Calculated properties

| crystal | space group | system | functional | remark | result |
|---|---|---|---|---|---|
| Cu | Fm-3m, #225 | biaxial tension, εxx = εyy, σzz = 0, z ⊥ (110) | DFT-PBEsol | past the first instability in r2SCAN | in-plane Cauchy stress (σ1 + σ2)/2 under 8% biaxial strain 17.8 GPa; in-plane Cauchy stress (σ1 + σ2)/2 under 10% biaxial strain 20.4 GPa; in-plane Cauchy stress (σ1 + σ2)/2 under 12% biaxial strain 22.5 GPa; in-plane Cauchy stress (σ1 + σ2)/2 under 14% biaxial strain 24.0 GPa; in-plane Cauchy stress (σ1 + σ2)/2 under 16% biaxial strain 25.0 GPa; in-plane Cauchy stress (σ1 + σ2)/2 under 18% biaxial strain 25.6 GPa |
| InP | F-43m | in biaxial tension in (111), equal strains in the plane, free along its normal | RPBE | - | in-plane Cauchy stress (σ1 + σ2)/2 under 0.8% biaxial strain 0.93 GPa; in-plane Cauchy stress (σ1 + σ2)/2 under 2% biaxial strain 2.23 GPa; in-plane Cauchy stress (σ1 + σ2)/2 under 4% biaxial strain 4.11 GPa; in-plane Cauchy stress (σ1 + σ2)/2 under 6% biaxial strain 5.64 GPa; in-plane Cauchy stress (σ1 + σ2)/2 under 8% biaxial strain 6.84 GPa; in-plane Cauchy stress (σ1 + σ2)/2 under 10% biaxial strain 7.75 GPa |
| O2Si | P3_121, #152 | alpha-quartz lattice, isotropic in-plane tensile strain on (0001), stress-free in the perpendicular direction | DFT-PBEsol | - | in-plane Cauchy stress (σ1 + σ2)/2 under 0.8% biaxial strain 0.62 GPa; in-plane Cauchy stress (σ1 + σ2)/2 under 2% biaxial strain 1.43 GPa; in-plane Cauchy stress (σ1 + σ2)/2 under 4% biaxial strain 2.60 GPa; in-plane Cauchy stress (σ1 + σ2)/2 under 6% biaxial strain 4.50 GPa; in-plane Cauchy stress (σ1 + σ2)/2 under 6.5% biaxial strain 5.17 GPa; in-plane Cauchy stress (σ1 + σ2)/2 under 7% biaxial strain 5.89 GPa |
| Ge | Fd-3m | in biaxial tension in (111), equal strains in the plane, free along its normal | DFT-PBEsol | - | in-plane Cauchy stress (σ1 + σ2)/2 under 12% biaxial strain 10.8 GPa; in-plane Cauchy stress (σ1 + σ2)/2 under 14% biaxial strain 11.5 GPa; in-plane Cauchy stress (σ1 + σ2)/2 under 16% biaxial strain 11.8 GPa; in-plane Cauchy stress (σ1 + σ2)/2 under 18% biaxial strain 12.1 GPa; in-plane Cauchy stress (σ1 + σ2)/2 under 20% biaxial strain 12.1 GPa; in-plane Cauchy stress (σ1 + σ2)/2 under 22% biaxial strain 12.0 GPa |
| Al2O3 | R-3c, #167 | α-Al2O3 structure type, biaxial tension, εxx = εyy, σzz = 0, z ⊥ (0001) | RPBE | past the first instability in r2SCAN | in-plane Cauchy stress (σ1 + σ2)/2 under 16% biaxial strain 45.3 GPa; in-plane Cauchy stress (σ1 + σ2)/2 under 17% biaxial strain 45.5 GPa; in-plane Cauchy stress (σ1 + σ2)/2 under 18% biaxial strain 45.4 GPa; in-plane Cauchy stress (σ1 + σ2)/2 under 19% biaxial strain 44.7 GPa; in-plane Cauchy stress (σ1 + σ2)/2 under 20% biaxial strain 43.6 GPa |
| NTi | Fm-3m, #225 | biaxial tension, εxx = εyy, σzz = 0, z ⊥ (111) | DFT (r2SCAN) | past the first instability in r2SCAN | in-plane Cauchy stress (σ1 + σ2)/2 under 10% biaxial strain 43.5 GPa; in-plane Cauchy stress (σ1 + σ2)/2 under 12% biaxial strain 48.7 GPa; in-plane Cauchy stress (σ1 + σ2)/2 under 14% biaxial strain 52.7 GPa; in-plane Cauchy stress (σ1 + σ2)/2 under 16% biaxial strain 55.6 GPa; in-plane Cauchy stress (σ1 + σ2)/2 under 18% biaxial strain 56.9 GPa; in-plane Cauchy stress (σ1 + σ2)/2 under 19% biaxial strain 56.5 GPa |
| LiNbO3 | R3c | LiNbO3-type structure, in biaxial tension in (10-10), equal strains in the plane, free along its normal | RPBE | - | in-plane Cauchy stress (σ1 + σ2)/2 under 5.5% biaxial strain 5.00 GPa; in-plane Cauchy stress (σ1 + σ2)/2 under 6% biaxial strain 4.84 GPa |
| C | Fd-3m, #227 | biaxial tension, εxx = εyy, σzz = 0, z ⊥ (111) | RPBE | - | in-plane Cauchy stress (σ1 + σ2)/2 under 24% biaxial strain 87.7 GPa |
| MoSi2 | I4/mmm, #139 | C11b structure, equibiaxial tension in the (001) plane, out-of-plane stress relaxed | DFT-PBEsol | - | in-plane Cauchy stress (σ1 + σ2)/2 under 12% biaxial strain 34.0 GPa; in-plane Cauchy stress (σ1 + σ2)/2 under 14% biaxial strain 35.2 GPa; in-plane Cauchy stress (σ1 + σ2)/2 under 16% biaxial strain 35.4 GPa; in-plane Cauchy stress (σ1 + σ2)/2 under 18% biaxial strain 34.9 GPa; in-plane Cauchy stress (σ1 + σ2)/2 under 20% biaxial strain 33.9 GPa |
| Ga2O3 | C2/m | β-gallia-type structure, axes b < c < a, β = 104°, in biaxial tension in (010), equal strains in the plane, free along its normal | RPBE | past the first instability in r2SCAN | in-plane Cauchy stress (σ1 + σ2)/2 under 7% biaxial strain 15.6 GPa; in-plane Cauchy stress (σ1 + σ2)/2 under 8% biaxial strain 15.9 GPa; in-plane Cauchy stress (σ1 + σ2)/2 under 8.5% biaxial strain 15.9 GPa; in-plane Cauchy stress (σ1 + σ2)/2 under 9% biaxial strain 15.9 GPa; in-plane Cauchy stress (σ1 + σ2)/2 under 9.5% biaxial strain 15.8 GPa |
| NiSi | Pnma, #62 | MnP-type cell with c > a > b, balanced biaxial tensile strain in (001), normal direction unconstrained | DFT (r2SCAN) | not well converged with the k-mesh, so an early peak may not be real | in-plane Cauchy stress (σ1 + σ2)/2 under 14% biaxial strain 12.7 GPa |
| Ir | Fm-3m, #225 | biaxial tension, εxx = εyy, σzz = 0, z ⊥ (100) | DFT-PBEsol | - | in-plane Cauchy stress (σ1 + σ2)/2 under 0.8% biaxial strain 5.35 GPa; in-plane Cauchy stress (σ1 + σ2)/2 under 2% biaxial strain 12.6 GPa; in-plane Cauchy stress (σ1 + σ2)/2 under 4% biaxial strain 22.7 GPa; in-plane Cauchy stress (σ1 + σ2)/2 under 6% biaxial strain 30.3 GPa |
| WSi2 | I4/mmm | C11b structure, in biaxial tension in (001), equal strains in the plane, free along its normal | DFT-PBEsol | - | in-plane Cauchy stress (σ1 + σ2)/2 under 12% biaxial strain 36.7 GPa |
| CoSi2 | Fm-3m, #225 | CaF2-type, (100) biaxial tension, equal in-plane strains, zero out-of-plane normal stress | RPBE | past the first instability in r2SCAN | in-plane Cauchy stress (σ1 + σ2)/2 under 26% biaxial strain 27.6 GPa; in-plane Cauchy stress (σ1 + σ2)/2 under 28% biaxial strain 27.3 GPa; in-plane Cauchy stress (σ1 + σ2)/2 under 30% biaxial strain 26.8 GPa |
| AlNi | Pm-3m, #221 | biaxial tension, εxx = εyy, σzz = 0, z ⊥ (111) | RPBE | past the first instability in r2SCAN | in-plane Cauchy stress (σ1 + σ2)/2 under 10% biaxial strain 21.3 GPa; in-plane Cauchy stress (σ1 + σ2)/2 under 12% biaxial strain 23.1 GPa; in-plane Cauchy stress (σ1 + σ2)/2 under 14% biaxial strain 24.3 GPa; in-plane Cauchy stress (σ1 + σ2)/2 under 16% biaxial strain 25.0 GPa; in-plane Cauchy stress (σ1 + σ2)/2 under 18% biaxial strain 25.2 GPa; in-plane Cauchy stress (σ1 + σ2)/2 under 20% biaxial strain 25.0 GPa |
| HfO2 | P2_1/c, #14 | baddeleyite-type, a < b < c setting, β = 100°, isotropic in-plane tensile strain in (001), stress-free along the normal | DFT-PBEsol | - | in-plane Cauchy stress (σ1 + σ2)/2 under 0.8% biaxial strain 3.37 GPa; in-plane Cauchy stress (σ1 + σ2)/2 under 2% biaxial strain 8.19 GPa; in-plane Cauchy stress (σ1 + σ2)/2 under 4% biaxial strain 15.3 GPa; in-plane Cauchy stress (σ1 + σ2)/2 under 5% biaxial strain 18.0 GPa; in-plane Cauchy stress (σ1 + σ2)/2 under 6% biaxial strain 19.7 GPa |
| CSi | P6_3mc, #186 | polytype 4H, balanced biaxial tensile strain parallel to (11-20), thickness free to relax | DFT (r2SCAN) | - | in-plane Cauchy stress (σ1 + σ2)/2 under 12% biaxial strain 43.1 GPa; in-plane Cauchy stress (σ1 + σ2)/2 under 14% biaxial strain 45.3 GPa; in-plane Cauchy stress (σ1 + σ2)/2 under 16% biaxial strain 46.3 GPa; in-plane Cauchy stress (σ1 + σ2)/2 under 18% biaxial strain 46.0 GPa; in-plane Cauchy stress (σ1 + σ2)/2 under 20% biaxial strain 44.6 GPa |
| Mo | Im-3m, #229 | biaxial tension, εxx = εyy, σzz = 0, z ⊥ (100) | DFT-PBEsol | - | in-plane Cauchy stress (σ1 + σ2)/2 under 10% biaxial strain 26.1 GPa |
| AlRu | Pm-3m, #221 | biaxial tension, εxx = εyy, σzz = 0, z ⊥ (111) | DFT-PBEsol | past the first instability in r2SCAN | in-plane Cauchy stress (σ1 + σ2)/2 under 22% biaxial strain 36.4 GPa; in-plane Cauchy stress (σ1 + σ2)/2 under 24% biaxial strain 35.7 GPa |